According to r2SCAN meta-GGA, Rb2CuCrCl6 in No. 164 (FM configuration) has a maximum site-projected spin moment of 2.732 μB.